Computed values

Yb2Pd3Ir in R-3m; r2SCAN-L (remark: doubtful: the cell and its end members may not have kept one structure); YbIr2–YbPd2 mixing energy (Fd-3m endmembers as reference) 39.32 meV/atom